Simulation summary

monoclinic (P21/c) HfO2 with Fe on 6.25% of the cation sites and compensating vacancies on 1.56% of the O sites, stress-free, one quasi-random Hf30Fe2O63 cell by GGA-PBEsol (remark: not checked against measurements) → energy relative to the polar o-phase (Pca2_1) -63.4 meV per formula unit